Calculated properties

Task: estimate the r2SCAN+U result for rhombohedral FeCuO$_{2}$ (temperature: 150).
Answer: 4-phonon to total scattering rate ratio τ$_{4ph}$⁻¹/τ$_{tot}$⁻¹ for heat-carrying modes (phonon BTE, r2SCAN+U, 150 K) 14.3 % and Λ$_{50}$ (r2SCAN+U phonon BTE, 150 K) 290.0 nm